DFT results

| Compound | Symmetry | Theory | Hill shear modulus [GPa] | E_Hill [GPa] | Elastic constant C11 [GPa] | Elastic constant C12 [GPa] | Elastic constant C13 [GPa] |
|---|---|---|---|---|---|---|---|
| tetragonal Na2K2PBr | #99 | DFT-LDA | 9.67 | 25.15 | 43.06 | 3.39 | 16.58 |